Computed values

tetragonal Pt5InSi (P4/mmm, no. 123) was studied in PBEsol + spin-orbit coupling, where its electron phonon coupling lambda equals 0.30, its three lowest branches share of lambda equals 31 %, its superconducting temperature equals 0.00 K, its superconducting temperature anisotropic equals 0.00 K, its Sommerfeld coefficient with phonon enhancement equals 11 mJ/(K² mol of formula units) and its states of both spins at Fermi level equals 0.51 per eV per atom.

orthorhombic Ba2MgBiAs (Cmc2_1, no. 36) (at 600 K) was studied in r²SCAN+rVV10, where its lattice thermal conductivity within one 100 nm grain (a) equals 1.1 W/(m K), its lattice thermal conductivity within one 100 nm grain (b) equals 0.47 W/(m K) and its lattice thermal conductivity within one 100 nm grain (c) equals 0.75 W/(m K).

IrSiS (P21/c) (at 300 K) was studied in r2SCAN, where its lattice thermal conductivity equals 31 W/(m K), its isotopically pure lattice thermal conductivity equals 31 W/(m K), its lattice thermal conductivity in 100 nm grains equals 11 W/(m K), its lattice thermal diffusivity equals 14 mm²/s, its isochoric heat capacity equals 2.19 MJ/(m³ K) and its heat capacity weighted anharmonic linewidth percent of frequency equals 0.38.

monoclinic FeBr2·4H2O (P2_1/c, no. 14) was studied in r²SCAN+U+rVV10, where its mean phonon frequency (Fe) equals 176 cm-1, its mean phonon frequency (O) equals 391 cm-1, its mean phonon frequency (H) equals 1622 cm-1 and its mean phonon frequency (Br) equals 90 cm-1.